Calculated properties

a (001)-oriented B1 indium monoselenide surface (17.4 Å film) was studied in vdW-DF-cx (remark: doubtful: it includes the strain energy of another functional's geometry), where its surface formation energy equals 0.40 J/m².

Within r2SCAN+D3(BJ)-ATM, P substituting for Se (site 2 of 5) in Zn7Se5Te2 (space group R3m) (1 in 15) is found to have a substitution energy of 1.74 eV.

Within PBEsol+D3(BJ), a neutral Sb vacancy (site 3 of 3) in GaAl5As3Sb3 (space group Cm) (24-atom cell) is found to have a computed gap between the highest occupied and lowest unoccupied levels of 0.000 eV.

A neutral Sn-site vacancy (V$_{Sn}$) (site 1 of 3) in Ni$_{2}$Au$_{3}$CuSn$_{6}$ (space group P$\bar{3}$m1, #164) (36-atom cell) was studied in HISS, where its DOS within ~0.4 eV of E$_{F}$ equals 0.312 states/eV per atom.

Within SCAN, the (10-11) surface of GeSi5 (space group R32) (11.1 Å film, hydrogen-capped) is found to have a conduction band minimum below the vacuum level of 3.41 eV.

A S-for-O substitution (S$_{O}$) (site 1 of 2) in Ca$_{2}$ZrPbO$_{6}$ (space group R3, #146) (1 in 24) was studied in LDA (remark: doubtful: it includes the strain energy of another functional's geometry), where its substitution energy equals 3.77 eV.

Within MVS, Hf$_{5}$Pd (space group P2/m, #10) is found to have a DOS within ~0.4 eV of E$_{F}$ of 1.029 states/eV per atom.

Neutral interstitial C (C$_{i}$) in Mg$_{3}$RhAg (space group Cmcm, #63) (30-atom cell) was studied in r²SCAN, where its DOS within ~0.4 eV of E$_{F}$ equals 0.374 states/eV per atom.